[HISS] Pt3W [#194]: N(E) within ~0.4 eV of E_F = 0.412 states/eV per atom
[DFT-PBEsol] Tl3BO3 [P63/m], neutral Tl vacancy, 28-atom cell, from the pure elements: formation enthalpy = 1.34 eV
[PET-OMat-S (machine-learned potential)] La2AsSe [#59], neutral vacancy on the As sublattice, 32 atoms per supercell, pure elements as reference: formation enthalpy = 3.95 eV
[DFT-HSE06] GdFeO3-type lanthanum titanium trioxide, La-site Sc, 1 of 8 replaced (remark: doubtful: the cells may differ in a second way, such as a distortion that only some of them made, so their differences needn't come from the stated change): N(E) within ~0.4 eV of E_F = 0.242 states/eV per atom
[DFT-r2SCAN] AlTiSr2O6 [#225]: N(E) within ~0.4 eV of E_F = 0.461 states/eV per atom
[DFT-r2SCAN] Ti5Hf3Si8 [#6], Si-site Al (site 7 of 8), Al doping level: 12.5%: N(E) within ~0.4 eV of E_F = 0.392 states/eV per atom
[DFT-HSE06] Ag3In5Sn [Cm], neutral Ag-on-In antisite (site 3 of 5), 27-atom cell: N(E) within ~0.4 eV of E_F = 0.349 states/eV per atom
[DFT-PBEsol] CsCl2 (010) [#12], 11.8 Å slab: ionization energy = 5.40 eV
[DFT-r2SCAN] Rh2Ta [#63]: heat of formation = -0.58 eV atom⁻¹
[DFT-PBEsol] L10 manganese aluminum, Mn-site Sb, 1 of 16 replaced: N(E) within ~0.4 eV of E_F = 0.590 states/eV per atom, spin polarization near the Fermi level = -35.24 %, total magnetization of the cell = 33.63 μB, max. atomic spin moment m_s = 2.473 μB
[MS0] Sn4ZrHf2Au4 [#121], neutral Au self-interstitial, 33 atoms per supercell: calculated HOMO-LUMO energy gap ΔE_HL = 0.000 eV
[PET-OMAD-S (machine-learned potential)] Pt4Hf2Mg2SbAs3 [#5]: heat of formation = -0.78 eV atom⁻¹